Computed values

[PBE0-D3(BJ)] the gas-phase reaction YCp2(hmds) → YCp2 + hmds, hmds: bis(trimethylsilyl)amido: Y-N distance to the leaving ligand in the reactant = 2.213 Å, total Wiberg-Mayer bond order to the leaving ligand = 0.68, relaxed force constant of the bond that breaks = 164 N/m, Bader charge on the leaving ligand in the reactant = -0.73 e, electronic dissociation energy to unrelaxed fragments = 489 kJ/mol
[transition-state theory on r2SCAN+rVV10] diamond(111), with one H on each top C atom, reaction C-H* + HfCl4 → C-HfCl3* + HCl (ligand exchange on a hydrogen-ended surface), 0.88 nm² cell (remark: not checked against measurements): log10 of the rate constant of crossing the barrier in s⁻¹ (from the adsorbed state, 300 °C) = -19.1, log10 of the rate constant of crossing the barrier in s⁻¹ (from the adsorbed state, 400 °C) = -14.4
[DFT-PBEsol] Ni at the Σ3 (111)[1-10] symmetric tilt grain boundary in fcc Cu, one solute atom per 0.66 nm² (remark: the same calculation in r2SCAN missed its lab check): segregation energy from a substitutional site in bulk Cu (negative if bound) (most stable site) = 0.01 eV
[rev-vdW-DF2] bare m-WO3(001) surface, ordered monolayer of the carboxylic acid C12H24O2 (R-COOH → RCOO* + H*, R = undecyl, H* on a surface anion), 3.69 molecules per nm², 2 per cell (remark: not checked against measurements; protons moved, so the layer isn't quite the equation's product): reaction energy per molecule (from the uncoated surface and the gas, negative if favourable) = -2.14 eV, reaction energy per area (from the uncoated surface and the gas, negative if favourable) = -7.9 eV/nm²
[DFT-PBEsol] polar orthorhombic (Pca21) HfO2 with Si on 6.25% of the cation sites, (001) film at -2% biaxial strain, one quasi-random Hf30Si2O64 cell, uniform polarization reversal with oxygen crossing the cation planes, through Pbcm (remark: the same calculation in r2SCAN+rVV10 missed its lab check; real films switch at far lower fields): intrinsic coercive field from the path's steepest slope (forward) = 20.1 MV/cm, intrinsic coercive field from the path's steepest slope (backward) = 19.2 MV/cm
[PBEsol ΔSCF on r2SCAN+rVV10 geometries] bare α-Al2O3 (0001) substrate, F atom (bonded to Al of the surface) of reacted HF (split into F (on Al) and H (on O)), coverage 0.73 per nm² (remark: its lab check passed, but had no case like this; other products may be lower): core-level F 1s binding energy (from the vacuum level of the adsorbate-free surface, calibrated to one measured line) = 689.61 eV
[ωB97M(2)//PBE0-D3(BJ)] gas-phase reaction AlH2(NHMe) → AlH3 + HN=CH2 (remark: not checked against measurements): reaction enthalpy at 298 K = 205.1 kJ/mol
[RPBE//rev-vdW-DF2] surface reaction CH2C(CH2)NCHC_ads → CH2C(CH2)N_ads + CHC_ads on NiSi2(111), Si termination: activation barrier from the adsorbed reactant = 1.43 eV
[r2SCAN-D4//ωB97X-D3(BJ)] gas-phase ion-pair dissociation e⁻ + IrF(NH2) → Ir(NH2)⁺ + F⁻ + e⁻ (remark: not checked against measurements; a ground state's spin is unsure): thermochemical threshold energy at 0 K = 9.69 eV
[r2SCAN+rVV10] bare amorphous HfO2, etch step COF2(g) → COF (on 1 Hf and 1 O) + F (on 2 Hf) (COF2 breaking its C-F bond), 1.19 nm² cell (remark: not checked against measurements; no saddle was found; one patch of a glass that a learned potential made; the barrier from the intact adsorbed state is unknown): activation barrier (from the start of the path) = 0.00 eV
[CCSD(T)//ωB97X-D3(BJ)] the gas-phase ion-pair formation e⁻ + VO(OMe) → V(OMe)⁺ + O⁻ + e⁻ (remark: not checked against measurements; some of this molecule's thresholds have a large triples correction): thermochemical threshold energy at 0 K = 11.68 eV
[PBE0-D3(BJ)//ωB97X-D3(BJ)] the gas-phase dissociative electron attachment e⁻ + SnH(NH2)3 → Sn(NH2)3 + H⁻ (remark: not checked against measurements): thermochemical threshold energy at 0 K = 2.22 eV